## Cs5AuO2Te [P4/mmm], -0.75% uniaxial strain along [001]
hybrid DFT (HSE06) results
strain averaged over the two transverse directions: 0.239 %

## VMo2Si3C6 [P3m1], +3% uniaxial strain along [1-100]
DFT (r2SCAN) results
strain averaged over the two transverse directions: -0.771 %

## rhombohedral Au3Ag3O4 [R-3m], +1.2% uniaxial strain along [0001]
DFT (r2SCAN) results
strain averaged over the two transverse directions: -0.312 %

## delafossite cuprous aluminate [R-3m], +2% uniaxial strain along [0001]
hybrid DFT (HSE06) results
strain averaged over the two transverse directions: -0.397 %